Calculated properties

LiOsO3 in P321 by r2SCAN => computed minimum vertical gap between the valence and conduction bands 0.88 eV
titanium nitride fluoride in P4/nmm, No. 129 by r2SCAN => crystal density 3.83 g/cm3, crystal binding energy relative to isolated atoms 5.95 eV/atom
Re₂B in P6₃/mmc, No. 194 by r2SCAN => crystal density 17.74 g/cm3, crystal binding energy relative to isolated atoms 7.32 eV/atom, electronic DOS g(E_F) 0.525 per eV per atom
Cr₃GaS₆ in R3, No. 146 by r2SCAN => crystal density 4.00 g/cm3, formation energy ΔE_cp relative to the most competing phases 64 meV atom⁻¹, crystal binding energy relative to isolated atoms 4.03 eV/atom
Mn₃Ni₂F₁₀ in C2/m, No. 12 by PBE => average volume per atom 12.4 Å3/atom
VCdAgO₄ in I4̄, No. 82 by r2SCAN => computed E_g 1.94 eV
VOsCa₂O₆ in P2₁/c, No. 14 by r²SCAN+U => maximum atomic magnetic moment μ_max 1.28 μ_B, net magnetization 0.10 T, energy of the lowest non-ferromagnetic order relative to the ferromagnetic state -185 meV per magnetic atom
CrBrCl in C2/c, No. 15 by r²SCAN+U => crystal density 3.55 g/cm3